Computed values

crystal & symmetry & case & functional & remark & result \\
\hline
Ru(Me-amd)(CO) adsorbed on Ru(0001) & - & Me-amd: N,N'-dimethylacetamidinate & RPBE//rev-vdW-DF2 & the same calculation in rev-vdW-DF2 missed its lab check & formation energy (against Ru(s), CH4(g), NH3(g), H2O(g) and H2(g)) 7.18 eV \\
antipolar Pbca phase of Hf$_{0.5}$Zr$_{0.5}$O$_{2}$ with 3.12% cation-site Gd and 1.56% anion-site F substitution & - & no applied stress, one SQS realization with cell contents Zr$_{16}$Hf$_{15}$GdO$_{63}$F & HSE06 on r2SCAN+rVV10 geometries & not checked against measurements; 4f levels left out & calculated band gap (counting any defect levels) 5.66 eV \\
H/Ge(001)-(2×1) & - & reaction SiH2Cl2(g) + H* → SiH2Cl* + HCl(g) (exchange with a surface group; the two bonds swap partners) at a surface Ge atom, cell cross-section 2.56 nm² parallel to the surface & HSE06-D3(BJ)//r2SCAN+rVV10 & not checked against measurements & activation barrier (from the adsorbed state) 1.69 eV; transition-state energy (relative to the separated reactants) 1.25 eV; reverse barrier (from the adsorbed products) 1.19 eV; overall barrier (largest rise from any state to a later one, desorption included) 1.69 eV \\
In-Ga-Zn oxide (amorphous, 1:2:1 metal atomic ratio) & - & In atom (bonded to 5 O; 3.58 Å from the defect) at an O vacancy holding one H (charge -1; as H on metal; the missing O was bonded to 1 In and 2 Ga; nearest metals Ga at 1.9 Å, In at 2.5 Å, Ga at 2.7 Å, In at 3.0 Å and In at 3.6 Å) & LAK on r2SCAN geometries & such values missed their lab check, which had only other elements; a learned potential made the glass; metals trap two of the electrons, and in HSE06 such forms are almost never as stable as charge +1; includes a lasting rearrangement of the glass & quadrupole coupling C_Q of ¹¹⁵In -269 MHz \\
β-Si3N4(0001) with 6.0 Si-H and 6.0 NH per nm² & - & reaction RuO4 → RuO4(H)* (in which the surface's Si-H bond parts, with what it took from the surface in brackets), 1.50 nm² cell, gas at 10 Pa & transition-state theory on optB88-vdW//r2SCAN+rVV10 & r2SCAN+rVV10 missed its lab check on sticking probabilities; an electron probably moves on adsorption; the path was followed in a higher electronic state; with estimated vibrations & log10 of the rate constant of the reaction from the adsorbed state in s⁻¹ (250 °C) 8.9 \\
the gas-phase dissociative ionization e⁻ + CF3CH2I → CF3CHI⁺ + H + 2 e⁻ & - & parent molecule: 1,1,1-trifluoro-2-iodoethane & PBE0-D3(BJ)//ωB97X-D3(BJ) & - & thermochemical threshold energy at 0 K 13.04 eV \\
loss of neutral OH from gas-phase Au(OH)⁺ to give Au⁺ & - & - & ωB97M-V//ωB97X-D3(BJ) & not checked against measurements & dissociation energy at 0 K 1.48 eV \\
zinc-blende InP & F-43m & O on P's site & DD-RSH-CAM & not converged with the cell's size; this method missed its lab check on levels & emission width at 300 K (hole capture at charge 0) 0.21 eV \\
amorphous InGaZnO$_{4}$ with a low mass density of 5.24 g cm⁻³ & - & O atom (bonded to 1 In, 1 Ga and 1 Zn; 3.78 Å from the defect) at interstitial H (charge +1; as a hydroxyl; nearest metals Zn at 2.7 Å, Zn at 2.7 Å, Zn at 2.7 Å, Zn at 3.5 Å and In at 3.8 Å) & LAK on r2SCAN geometries & such values missed their lab check; a learned potential made the glass & quadrupole coupling C_Q of ¹⁷O 4.39 MHz \\
O1 Zn1 & P6$_{3}$mc & wurtzite, (10$\bar{1}$0)[$\bar{1}$2$\bar{1}$0] shear, all other stress components relaxed & r2SCAN & - & volume change (at 21% shear strain) -2.8 %; volume change (at 24.5% shear strain) -3.9 %; volume change (at 26.2% shear strain) -4.5 %; volume change (at 28% shear strain) -5.2 % \\
*CH$_{3}$CH$_{2}$OH → *CH$_{2}$CH$_{2}$OH + *H on Mo(110) predosed with bromine to 5.3 atoms nm⁻² & - & 1.12 nm² of surface per periodic cell & r2SCAN+rVV10//rev-vdW-DF2 & the same calculation in rev-vdW-DF2 missed its lab check on clean surfaces' barriers & energy of the transition state less that on the clean surface, both relative to the gas 0.56 eV \\
intermediate in the gas-phase ligand-exchange reaction MoF$_{6}$ + AlH$_{3}$ → MoHF$_{5}$ + AlH$_{2}$F & - & on the singlet surface, new bonds made with the old ones still present & r2SCAN-D4//ωB97X-D3(BJ) & not checked against measurements & enthalpy at 298 K relative to the separated reactants -104.7 kJ/mol \\